| formula | symmetry | case | functional | remark | result |
|---|---|---|---|---|---|
| Hg7S6Te | R-3m | - | GGA-PBEsol | - | calculated band gap 0.00 eV |
| Mn2Co4AlGe | P4/mmm | - | PET-OMat-S (machine-learned potential) | - | elastic constant C44 140.9 GPa; Poisson's ratio (Hill average) 0.293; longitudinal speed of sound in a polycrystal 6.705 km/s; transverse speed of sound in a polycrystal 3.628 km/s; elastic Debye temperature 531.9 K |
| Hf3TiTa4Si4 | Amm2 | uniaxial strain ∥ [010]: -3% | BEEF-vdW | - | density of states within about 0.4 eV of the Fermi level 0.498 states/eV per atom; energy relative to the unstrained cell 18.47 meV/atom; uniaxial stress, positive in tension -11.49 GPa |
| Nb3Ru4Ge4 | Immm | - | r²SCAN | - | formation energy -0.30 eV/atom |
| TiWN | P4/nmm | - | HSE | without LO-TO splitting | highest zone-center phonon frequency 665 cm-1 |
| BaPdCuGa | R3m | - | r2SCAN+SOC | - | density of states within about 0.2 eV of the Fermi level 0.611 states/eV per atom |
| 1T-hafnium ditelluride | P-3m1 | sheared by +3.6% between the [11-20] and [0001] axes | LDA | - | density of states within about 0.2 eV of the Fermi level 0.285 states/eV per atom; mean Fermi velocity 4.252 10⁵ m/s |
| Hg2Zn4SSe5 | Cm | - | PET-MAD-S 1.6 (machine-learned potential) | - | lowest optical phonon at the zone centre (negative if imaginary) 21.56 cm⁻¹ |
| Ca2HfTiO6 | I4/m | - | HSE | - | calculated band gap 4.61 eV |
| V2MnPd9 | P4/mmm | - | GGA-PBEsol | - | bulk modulus 203 GPa |
| BaSrCo2O6 | P4/mmm | P4/m starting geometry | SevenNet-0 (machine-learned potential) | - | volume 12.1 Å³/atom |
| C12H4F4Cl2Se2 | P-1 | uniaxial strain ∥ [010]: -1.5% | r2SCAN+D3(BJ)+SOC | - | calculated smallest direct gap 1.833 eV |
| UPtIn | P-62m | - | LDA | - | calculated band gap 0.00 eV |
| VCoGe | Pnma | biaxial ε∥ = +1%, (100) plane | GGA-PBEsol | - | volume 12.6 Å³/atom |
| Ti2GeN | P63/mmc | - | r²SCAN | - | volume 12.8 Å³/atom |
| SrCu3O4 | Pm-3n | - | r²SCAN | - | reflectance at 589 nm 20.50 %; refractive index at 589 nm 1.646; extinction coefficient at 589 nm 1.132; refractive index at 193 nm 1.325; extinction coefficient at 193 nm 0.912 |